Relaxed structures from a DFT study of In on P's site in InP (F-43m)

They can include metastable forms and reference structures, such as a clean host or a free molecule. Learned potentials proposed many of the starting structures, and made any amorphous part.

A periodic cell (In129P127, charge +1, net moment 3 μB), relaxed in DD-r2SCAN (10.3% exact exchange):
256
Lattice="-11.784 11.784 11.784 11.784 -11.784 11.784 11.784 11.784 -11.784" pbc="T T T"
P 13.256 7.363 -7.365
P 10.292 10.292 -7.372
In 8.826 8.826 -5.89
In 14.725 8.829 -5.887
In 11.744 11.745 -5.88
In 8.829 14.726 -5.887
P 7.365 4.419 -4.421
P 4.419 7.366 -4.421
P 10.31 7.364 -4.421
P 7.363 10.31 -4.421
P 13.252 10.304 -4.415
P 10.303 13.253 -4.415
In 8.837 5.892 -2.951
In 5.892 8.838 -2.951
In 17.674 2.947 -2.945
In 14.731 5.89 -2.945
In 11.778 8.83 -2.941
In 8.83 11.779 -2.941
In 5.89 14.731 -2.945
In 2.947 17.675 -2.945
P 13.258 1.475 -1.473
P 19.146 1.474 -1.472
P 4.418 4.419 -1.485
P 10.329 4.426 -1.492
P 16.202 4.419 -1.473
P 7.367 7.368 -1.477
P 13.259 7.364 -1.472
P 4.426 10.33 -1.492
P 10.309 10.31 -1.472
P 1.475 13.258 -1.473
P 7.363 13.259 -1.472
P 4.418 16.203 -1.473
P 1.474 19.147 -1.472
In -0.001 0 0
In 17.677 0.012 0.012
In 2.948 2.949 -0.023
In 8.877 2.934 -0.039
In 14.731 2.947 0
In 20.616 2.946 0
In 5.889 5.889 -0.023
In 11.789 5.892 0
In 17.674 5.891 0
In 8.837 8.838 0
In 14.728 8.826 0.012
In 2.933 8.877 -0.039
In 5.892 11.79 0
In 11.778 11.779 0.008
In 2.947 14.731 0
In 8.826 14.729 0.012
In 0.011 17.678 0.012
In 5.89 17.674 0
In 2.945 20.616 0
P 4.406 1.429 1.429
P 1.428 4.406 1.429
P 7.409 4.432 1.429
P 4.432 7.409 1.429
P 13.258 -1.474 1.476
P 19.146 -1.472 1.474
P 10.318 1.469 1.469
P 16.2 1.479 1.479
P 22.09 1.47 1.471
P 13.258 4.419 1.473
P 19.147 4.419 1.473
P 10.315 7.368 1.471
P 16.205 7.359 1.479
P 1.469 10.318 1.469
P 7.367 10.315 1.471
P -1.474 13.258 1.475
P 4.419 13.259 1.473
P 1.478 16.201 1.479
P 7.359 16.205 1.479
P -1.473 19.147 1.474
P 4.418 19.147 1.473
P 1.47 22.091 1.471
In 6.056 2.782 2.782
In 2.781 6.057 2.781
In 17.674 -2.945 2.948
In 2.948 -0.023 2.949
In 8.876 -0.039 2.934
In 14.731 -0.001 2.947
In 20.616 0 2.946
In -0.023 2.949 2.949
In 11.792 2.942 2.942
In 17.675 2.949 2.949
In 8.86 5.889 2.949
In 14.73 5.889 2.949
In 11.789 8.838 2.946
In -0.04 8.877 2.934
In 5.889 8.861 2.949
In 2.941 11.793 2.942
In 8.837 11.79 2.946
In -0.001 14.731 2.947
In 5.889 14.73 2.949
In -2.946 17.675 2.948
In 2.948 17.675 2.949
In 0 20.616 2.946
P 7.365 -4.421 4.42
P 4.418 -1.486 4.419
P 10.329 -1.492 4.427
P 16.202 -1.473 4.419
P 1.428 1.429 4.406
P 7.409 1.429 4.432
P 13.258 1.473 4.42
P 19.147 1.473 4.419
P -1.486 4.419 4.419
In 4.418 4.42 4.419
P 10.323 4.419 4.419
P 16.202 4.419 4.419
P -4.421 7.365 4.419
P 1.428 7.409 4.432
P 7.409 7.409 4.406
P 13.258 7.365 4.419
P -1.492 10.33 4.427
P 4.419 10.323 4.419
P 10.329 10.33 4.412
P 1.472 13.259 4.42
P 7.365 13.259 4.419
P -1.474 16.203 4.419
P 4.418 16.203 4.419
In 8.837 -2.952 5.892
In 14.731 -2.945 5.891
In 5.889 -0.023 5.889
In 11.789 0 5.892
In 17.674 0 5.891
In 8.86 2.949 5.89
In 14.73 2.949 5.89
In -0.023 5.889 5.889
In 11.792 5.896 5.897
In 17.675 5.889 5.89
In -2.952 8.838 5.892
In 2.948 8.861 5.889
In 8.877 8.877 5.904
In 0 11.789 5.892
In 5.896 11.793 5.897
In -2.946 14.731 5.891
In 2.948 14.73 5.89
In -0.001 17.674 5.891
In 5.889 17.675 5.89
In 2.781 2.782 6.057
In 6.056 6.057 6.057
P 13.256 -7.365 7.363
P 4.419 -4.421 7.366
P 10.31 -4.421 7.364
P 7.367 -1.477 7.368
P 13.259 -1.472 7.364
P 4.431 1.429 7.41
P 10.315 1.471 7.368
P 16.205 1.479 7.359
P -4.421 4.419 7.366
P 1.428 4.432 7.41
P 7.409 4.406 7.41
P 13.258 4.419 7.366
P -1.478 7.368 7.368
P 4.406 7.409 7.41
P 10.318 7.369 7.369
P 16.2 7.359 7.359
P -4.422 10.31 7.364
P 1.47 10.315 7.368
P 7.368 10.318 7.369
P -1.473 13.259 7.364
P 4.418 13.259 7.366
P 1.478 16.205 7.359
P 7.358 16.201 7.359
In 8.825 -5.89 8.826
In 14.725 -5.888 8.829
In 5.892 -2.952 8.838
In 11.778 -2.941 8.83
In 8.837 0 8.838
In 14.728 0.012 8.826
In 11.789 2.946 8.838
In -2.952 5.892 8.838
In -5.891 8.826 8.826
In -0.001 8.838 8.838
In 11.791 8.843 8.843
In -2.941 11.779 8.83
In 2.945 11.79 8.838
In 8.843 11.792 8.843
In -5.888 14.726 8.829
In 0.011 14.728 8.826
In 2.933 -0.039 8.877
In -0.04 2.934 8.877
In 5.889 2.949 8.861
In 2.948 5.889 8.861
In 8.877 5.904 8.878
In 5.904 8.877 8.877
P 10.292 -7.373 10.292
P 7.363 -4.421 10.31
P 13.253 -4.415 10.304
P 4.426 -1.492 10.33
P 10.309 -1.472 10.31
P 1.469 1.469 10.318
P 7.367 1.47 10.315
P -1.492 4.427 10.33
P 4.418 4.419 10.324
P 10.329 4.411 10.33
P -4.422 7.364 10.311
P 1.47 7.368 10.315
P 7.368 7.369 10.319
P -7.373 10.292 10.292
P -1.472 10.31 10.31
P 4.411 10.33 10.33
P 10.312 10.312 10.312
P -4.416 13.253 10.304
In 11.744 -5.88 11.745
In -5.88 11.745 11.745
In 8.83 -2.941 11.779
In 5.892 0 11.79
In 11.778 0.008 11.779
In 2.941 2.942 11.793
In 8.837 2.946 11.79
In -0.001 5.892 11.79
In 5.896 5.897 11.793
In -2.942 8.83 11.779
In 2.945 8.838 11.79
In 8.843 8.843 11.792
In 0.007 11.779 11.779
P 10.303 -4.415 13.253
P 1.475 -1.474 13.258
P 7.363 -1.472 13.259
P -1.474 1.475 13.258
P 4.419 1.473 13.259
P 1.472 4.419 13.259
P 7.365 4.419 13.259
P -1.473 7.364 13.26
P 4.418 7.366 13.259
P -4.416 10.304 13.253
In 8.829 -5.888 14.726
In 5.89 -2.946 14.731
In 2.947 -0.001 14.732
In 8.826 0.012 14.729
In -0.001 2.947 14.732
In 5.889 2.949 14.731
In -2.946 5.89 14.731
In 2.948 5.89 14.731
In -5.888 8.829 14.726
In 0.011 8.826 14.729
P 4.418 -1.473 16.203
P 1.478 1.479 16.201
P 7.359 1.479 16.206
P -1.474 4.419 16.203
P 4.418 4.419 16.203
P 1.478 7.359 16.206
P 7.359 7.359 16.201
In 2.947 -2.946 17.675
In 0.011 0.012 17.678
In 5.89 -0.001 17.675
In -2.946 2.947 17.675
In 2.948 2.948 17.676
In -0.001 5.891 17.675
In 5.889 5.89 17.676
P 1.474 -1.472 19.147
P -1.473 1.474 19.147
P 4.418 1.472 19.147
In 2.945 0 20.617
In 0 2.946 20.617
P 1.47 1.47 22.091

A periodic cell (In129P127, net moment 2 μB), relaxed in DD-r2SCAN (10.3% exact exchange):
256
Lattice="-11.784 11.784 11.784 11.784 -11.784 11.784 11.784 11.784 -11.784" pbc="T T T"
In 11.781 11.782 -11.781
P 13.254 7.363 -7.364
P 10.261 10.262 -7.373
P 7.362 13.255 -7.364
In 11.78 5.89 -5.893
In 8.806 8.806 -5.889
In 14.722 8.835 -5.887
In 11.707 11.708 -5.874
In 8.834 14.723 -5.887
P 7.363 4.417 -4.416
P 4.416 7.363 -4.416
P 10.305 7.359 -4.418
P 7.358 10.305 -4.418
P 13.245 10.296 -4.409
P 10.295 13.246 -4.409
In 5.895 2.942 -2.943
In 17.672 2.946 -2.948
In 2.942 5.896 -2.943
In 8.835 5.89 -2.944
In 14.733 5.892 -2.948
In 5.889 8.836 -2.944
In 11.778 8.826 -2.938
In 8.825 11.778 -2.938
In 5.891 14.733 -2.948
In 2.946 17.673 -2.948
P 1.471 1.472 -1.471
P 7.368 1.469 -1.47
P 13.257 1.474 -1.473
P 19.143 1.477 -1.472
P 4.418 4.419 -1.474
P 10.33 4.424 -1.488
P 16.202 4.419 -1.473
P 1.468 7.369 -1.47
P 7.366 7.366 -1.471
P 13.262 7.361 -1.472
P 4.423 10.33 -1.488
P 10.309 10.309 -1.471
P 1.474 13.258 -1.472
P 7.36 13.263 -1.471
P 4.418 16.203 -1.472
P 1.477 19.143 -1.471
In 17.673 0.01 0.01
In 2.947 2.948 -0.006
In 8.872 2.941 -0.027
In 14.73 2.947 0.001
In 20.612 2.946 0.001
In 5.89 5.891 -0.006
In 11.793 5.892 0
In 8.84 8.84 0.003
In 14.731 8.828 0.01
In 2.941 8.872 -0.026
In 5.892 11.793 0.001
In 11.781 11.782 0.005
In 2.946 14.731 0.001
In 8.827 14.732 0.011
In 0.01 17.674 0.01
In 2.945 20.613 0.001
P 4.403 1.428 1.442
P 1.426 4.403 1.441
P 7.412 4.435 1.441
P 4.434 7.411 1.442
P 10.316 1.468 1.474
P 16.2 1.479 1.481
P 22.08 1.467 1.467
P 13.258 4.417 1.476
P 10.325 7.371 1.467
P 16.205 7.359 1.481
P 1.468 10.316 1.474
P 7.371 10.325 1.467
P 4.417 13.258 1.476
P 1.479 16.201 1.481
P 7.358 16.206 1.481
P 1.466 22.081 1.467
In 6.033 2.808 2.81
In 2.805 6.031 2.81
In 5.893 -2.948 2.948
In 8.866 -0.028 2.946
In 14.729 -0.003 2.945
In 20.612 -0.006 2.946
In 11.786 2.945 2.948
In -2.949 5.893 2.948
In 11.793 8.844 2.946
In -0.029 8.866 2.946
In 2.944 11.786 2.948
In 8.844 11.793 2.946
In -0.004 14.73 2.945
In -0.007 20.613 2.946
In 2.928 -0.021 2.955
In -0.022 2.928 2.955
In 17.676 2.948 2.951
In 8.859 5.91 2.955
In 14.729 5.89 2.951
In 5.909 8.859 2.955
In 5.889 14.73 2.951
In 2.947 17.676 2.951
P 7.367 -4.42 4.419
P 4.416 -1.48 4.421
P 10.329 -1.491 4.425
P 16.201 -1.476 4.418
P 1.357 1.358 4.409
P 7.402 1.436 4.441
P 13.257 1.47 4.419
P -1.481 4.416 4.421
P 10.318 4.422 4.421
P 16.202 4.419 4.421
P -4.42 7.368 4.419
P 1.435 7.402 4.441
P 13.259 7.367 4.42
P 7.48 7.48 4.408
P -1.492 10.329 4.425
P 4.421 10.318 4.421
P 10.36 10.36 4.411
P 1.47 13.258 4.419
P 7.367 13.259 4.42
P -1.476 16.202 4.418
P 4.418 16.203 4.421
In 4.418 4.419 4.471
In 5.89 -5.891 5.889
In 11.785 -5.893 5.893
In 8.836 -2.948 5.894
In 14.73 -2.947 5.893
In 5.87 -0.003 5.905
In 11.785 0.001 5.894
In 17.674 -0.003 5.891
In 2.797 2.8 5.898
In 14.728 2.947 5.889
In 8.841 2.967 5.905
In -5.891 5.891 5.889
In -0.004 5.871 5.906
In 11.786 5.899 5.897
In 6.04 6.039 5.897
In -2.948 8.837 5.894
In 2.967 8.841 5.905
In 8.913 8.914 5.91
In -5.893 11.785 5.893
In 0.001 11.786 5.894
In 5.898 11.787 5.897
In -2.948 14.731 5.893
In 2.947 14.729 5.889
P 13.258 -7.363 7.368
P 4.42 -4.419 7.364
P 10.311 -4.42 7.365
P 7.364 -1.474 7.364
P 13.258 -1.473 7.365
P 4.389 1.442 7.389
P 10.312 1.474 7.365
P 16.204 1.478 7.359
P -4.42 4.421 7.364
P 1.44 4.39 7.39
P 7.396 4.448 7.389
P 13.256 4.417 7.364
P -1.475 7.364 7.365
P 4.448 7.395 7.388
P 10.325 7.376 7.375
P 16.201 7.36 7.359
P -4.421 10.311 7.365
P 1.473 10.312 7.364
P 7.375 10.326 7.375
P -7.364 13.259 7.368
P -1.474 13.258 7.365
P 4.417 13.257 7.364
P 1.478 16.205 7.359
P 7.359 16.201 7.359
In 11.786 -8.836 8.84
In 8.826 -5.89 8.828
In 5.892 -2.947 8.838
In 11.78 -2.943 8.836
In 8.834 0.004 8.836
In 14.728 0.011 8.828
In 11.785 2.945 8.839
In 5.879 2.958 8.81
In -2.948 5.893 8.839
In 2.957 5.88 8.81
In -5.891 8.827 8.828
In 0.003 8.834 8.836
In 11.796 8.844 8.846
In -8.836 11.786 8.84
In -2.943 11.781 8.836
In 2.944 11.785 8.838
In 8.843 11.796 8.846
In 0.01 14.728 8.828
In 2.939 -0.028 8.864
In -0.03 2.939 8.865
In 8.866 5.898 8.864
In 5.898 8.866 8.864
P 10.291 -7.37 10.296
P 7.364 -4.42 10.311
P 4.422 -1.492 10.327
P 10.308 -1.47 10.31
P 1.466 1.466 10.316
P 7.355 1.482 10.294
P -1.493 4.423 10.327
P 4.418 4.419 10.304
P 10.33 4.415 10.327
P -4.421 7.364 10.312
P 1.481 7.356 10.294
P 7.371 7.372 10.316
P -7.371 10.292 10.296
P -1.471 10.308 10.31
P 4.415 10.33 10.327
P 10.312 10.313 10.313
In 5.891 -5.893 11.785
In 11.749 -5.888 11.758
In 8.832 -2.942 11.782
In 5.893 0.005 11.775
In 11.779 0.005 11.782
In 2.945 2.945 11.775
In 8.832 2.945 11.775
In -5.894 5.892 11.785
In 0.005 5.893 11.775
In 5.892 5.893 11.775
In -2.942 8.833 11.782
In 2.944 8.832 11.775
In 8.84 8.84 11.789
In -5.888 11.75 11.758
In 0.005 11.78 11.782
P 4.42 1.476 13.25
P 1.475 4.421 13.25
P 7.362 4.417 13.25
P 4.417 7.362 13.25
P 7.363 -7.363 13.26
P 10.305 -4.414 13.258
P 1.479 -1.471 13.256
P 7.361 -1.468 13.254
P -1.472 1.48 13.256
P 10.305 1.476 13.254
P -7.364 7.364 13.26
P -1.468 7.362 13.254
P 10.309 7.358 13.256
P -4.415 10.306 13.258
P 1.476 10.306 13.254
P 7.358 10.309 13.256
In 5.892 -2.943 14.729
In 2.952 0.005 14.726
In 8.826 0.011 14.727
In 5.889 2.948 14.724
In 0.004 2.952 14.726
In -2.943 5.892 14.729
In 2.948 5.89 14.724
In 8.833 5.886 14.726
In 0.01 8.827 14.727
In 5.885 8.834 14.726
P 4.42 -1.47 16.202
P 1.492 1.493 16.197
P 7.358 1.48 16.204
P -1.471 4.42 16.202
P 4.418 4.419 16.199
P 7.345 7.345 16.197
P 1.479 7.358 16.204
In 2.947 -2.943 17.675
In 0.031 0.032 17.679
In -2.943 2.948 17.675
In 2.954 2.955 17.679
In 5.883 5.883 17.679
P 1.479 -1.467 19.15
P -1.468 1.479 19.15

A periodic cell (In129P127, charge -1, net moment 1 μB), relaxed in DD-r2SCAN (10.3% exact exchange):
256
Lattice="-11.784 11.784 11.784 11.784 -11.784 11.784 11.784 11.784 -11.784" pbc="T T T"
In 11.808 8.838 -8.813
In 8.839 11.789 -8.831
P 10.312 10.308 -7.362
P 7.36 13.26 -7.362
P 13.273 7.36 -7.348
In 11.786 5.888 -5.887
In 17.672 5.887 -5.888
In 8.836 8.834 -5.895
In 11.781 11.783 -5.891
P 7.356 4.427 -4.417
P 10.31 7.364 -4.418
P 16.201 7.362 -4.417
P 7.348 10.295 -4.424
P 10.27 13.218 -4.424
P 4.418 13.257 -4.42
In 5.892 2.946 -2.944
In 2.952 5.899 -2.942
In 8.838 5.891 -2.944
In 14.731 5.886 -2.947
In 5.884 8.831 -2.942
In 11.784 8.838 -2.948
In 2.947 11.783 -2.945
In 8.813 11.76 -2.945
In 5.894 14.732 -2.95
P 1.479 1.477 -1.474
P 19.156 1.482 -1.462
P 4.422 4.421 -1.47
P 10.313 4.416 -1.474
P 16.201 4.413 -1.474
P 1.473 7.366 -1.47
P 7.363 7.362 -1.47
P 13.262 7.366 -1.479
P 4.417 10.31 -1.47
P 10.306 10.305 -1.474
P 7.362 13.255 -1.475
P 4.423 16.219 -1.489
In 0.01 0.006 0.007
In 17.671 0.018 0.018
In 2.946 2.948 0
In 8.839 2.944 0
In 14.726 2.936 -0.004
In 5.889 5.894 0.008
In 11.793 5.889 -0.009
In 17.671 5.888 -0.002
In 2.939 8.844 0.007
In 8.835 8.838 0
In 5.891 11.787 -0.001
In 11.777 11.774 0.007
In 8.83 14.728 0.005
In 2.945 14.755 -0.024
In 0.001 17.676 0.003
In 2.945 20.62 0
P 4.423 13.297 1.434
P 1.479 -1.475 1.477
P 19.156 -1.462 1.482
P -1.472 1.476 1.476
P 4.415 1.457 1.457
P 10.314 1.469 1.47
P 16.2 1.491 1.491
P 1.47 4.416 1.468
P 7.366 4.418 1.475
P 13.258 4.416 1.471
P 4.415 7.368 1.476
P 10.327 7.368 1.457
P 1.459 10.324 1.462
P 7.367 10.314 1.468
P 13.258 10.305 1.477
P 10.308 13.255 1.476
P 1.475 16.206 1.472
P -1.434 19.144 1.513
In 5.892 -2.944 2.946
In 2.946 -0.001 2.949
In 8.839 0 2.945
In 14.726 -0.005 2.937
In -0.002 2.949 2.949
In 5.885 2.925 2.926
In 11.783 2.944 2.945
In -2.947 5.89 2.946
In 2.923 5.909 2.948
In 8.858 5.898 2.925
In 14.728 5.891 2.946
In -0.056 8.845 2.894
In 11.784 8.838 2.949
In 5.874 8.86 2.947
In 2.938 11.84 2.894
In 8.834 11.785 2.949
In -0.005 14.737 2.945
In 5.893 14.731 2.946
In -2.946 17.674 2.947
In 2.95 17.673 2.948
In 17.673 2.956 2.956
P 1.39 7.378 4.342
P 4.405 10.393 4.342
P 7.356 -4.417 4.428
P 4.422 -1.471 4.421
P 10.313 -1.474 4.417
P 16.201 -1.474 4.413
P 1.47 1.468 4.417
P 7.366 1.475 4.418
P 13.258 1.47 4.417
P -1.477 4.419 4.419
P 4.395 4.387 4.387
P 10.309 4.418 4.418
P 16.201 4.427 4.428
P -4.415 7.366 4.422
P 7.398 7.389 4.386
P 13.254 7.362 4.421
P -1.483 10.322 4.412
P 10.316 10.313 4.417
P -4.423 13.26 4.424
P 1.462 13.266 4.412
P 7.364 13.261 4.419
P -1.476 16.206 4.424
P 4.417 16.199 4.422
In 6.004 5.78 5.78
In 2.908 8.875 5.751
In 11.786 -5.887 5.888
In 17.672 -5.889 5.887
In 2.953 -2.942 5.9
In 8.838 -2.944 5.891
In 14.731 -2.948 5.886
In 5.889 0.008 5.894
In 11.793 -0.009 5.89
In 17.671 -0.003 5.888
In -2.947 2.946 5.891
In 2.923 2.948 5.91
In 8.858 2.925 5.899
In 14.728 2.946 5.891
In -5.888 5.896 5.896
In 0.012 5.892 5.892
In 11.776 5.894 5.894
In -2.936 8.838 5.893
In 14.726 8.831 5.9
In 8.836 8.86 5.91
In -5.888 11.781 5.897
In -0.018 11.802 5.897
In 5.891 11.772 5.892
In -2.956 14.74 5.895
In 2.945 14.719 5.892
P 1.456 10.328 7.328
P 13.273 -7.349 7.36
P 10.31 -4.419 7.364
P 16.201 -4.418 7.362
P 1.474 -1.471 7.367
P 7.363 -1.471 7.362
P 13.262 -1.479 7.366
P 4.415 1.475 7.368
P 10.327 1.457 7.368
P 1.39 4.342 7.379
P -4.415 4.422 7.366
P 7.397 4.387 7.389
P 13.254 4.421 7.362
P -7.363 7.366 7.367
P -1.467 7.364 7.365
In 4.387 7.396 7.397
P 10.308 7.368 7.368
P -4.413 10.31 7.367
P 13.254 10.31 7.367
P 7.441 10.393 7.378
P -7.364 13.257 7.366
P -1.491 13.275 7.368
P 4.419 13.25 7.365
P 1.473 16.197 7.367
P 7.362 16.199 7.366
In 11.808 -8.813 8.839
In 8.836 -5.895 8.834
In 5.884 -2.942 8.831
In 11.784 -2.948 8.839
In 2.939 0.007 8.844
In 8.835 -0.001 8.838
In -0.056 2.894 8.845
In 11.784 2.948 8.838
In -2.936 5.892 8.839
In 14.726 5.899 8.831
In -5.886 8.836 8.837
In 0.037 8.826 8.826
In 11.777 8.844 8.844
In 2.957 11.746 8.826
In -2.937 11.779 8.842
In 8.889 11.84 8.845
In 0.004 14.72 8.842
In 5.891 14.719 8.839
In 5.874 2.948 8.861
In 2.907 5.752 8.876
In 8.836 5.909 8.861
In 6.033 8.875 8.876
P 10.312 -7.362 10.309
P 7.348 -4.424 10.295
P 4.417 -1.471 10.31
P 10.306 -1.475 10.305
P 1.459 1.462 10.324
P 7.367 1.468 10.314
P 13.258 1.477 10.305
P -1.483 4.412 10.322
P 10.316 4.416 10.314
P 1.455 7.328 10.329
P -4.413 7.367 10.31
P 13.254 7.366 10.31
P -7.366 10.305 10.305
P -1.459 10.301 10.301
P 4.456 10.328 10.328
P 10.321 10.324 10.324
P 1.482 13.242 10.301
P -4.417 13.254 10.31
P 4.405 4.342 10.394
P 7.442 7.378 10.394
In 2.957 8.826 11.747
In 8.839 -8.831 11.789
In 11.78 -5.892 11.783
In 2.947 -2.946 11.784
In 8.813 -2.945 11.76
In 5.891 -0.001 11.787
In 11.777 0.006 11.774
In 2.938 2.894 11.84
In 8.834 2.949 11.786
In -5.888 5.897 11.782
In -0.019 5.896 11.802
In 5.891 5.892 11.772
In -2.937 8.841 11.78
In 8.889 8.845 11.84
In -5.89 11.775 11.775
In 0.006 11.777 11.778
P 10.27 -4.424 13.218
P 1.482 10.301 13.243
P 7.36 -7.362 13.26
P 4.418 -4.42 13.258
P 7.362 -1.476 13.256
P 4.423 1.434 13.297
P 10.308 1.476 13.255
P -4.423 4.423 13.26
P 1.462 4.412 13.267
P 7.364 4.419 13.261
P -7.364 7.365 13.258
P -1.492 7.368 13.275
P 4.419 7.364 13.251
P -4.417 10.31 13.255
In 5.894 -2.95 14.732
In 8.83 0.005 14.729
In -0.005 2.944 14.737
In 5.893 2.946 14.731
In -2.957 5.894 14.74
In 2.945 5.892 14.719
In 0.004 8.841 14.721
In 5.891 8.838 14.719
In 2.945 -0.024 14.755
P 4.423 -1.489 16.22
P 1.475 1.471 16.206
P -1.476 4.423 16.206
P 4.418 4.422 16.199
P 1.473 7.367 16.197
P 7.362 7.366 16.199
In 0.001 0.003 17.677
In -2.946 2.947 17.675
In 2.95 2.948 17.673
P -1.434 1.513 19.144
In 2.945 -0.001 20.62
